First-principles data

transition-state theory with Eckart tunneling on ωB97M-V//ωB97X-D3(BJ) predicts that the homogeneous gas-phase silylation step GaF3 + Si2H6 → Ga(SiH3)F2 + SiH3F (remark: not checked against measurements) has a log10 of the ratio of reaction rate to collision rate at 100 °C in the high-pressure limit of -9.7, a log10 of the ratio of reaction rate to collision rate at 200 °C in the high-pressure limit of -8.7, a log10 of the ratio of reaction rate to collision rate at 300 °C in the high-pressure limit of -8.0 and a log10 of the ratio of reaction rate to collision rate at 400 °C in the high-pressure limit of -7.5.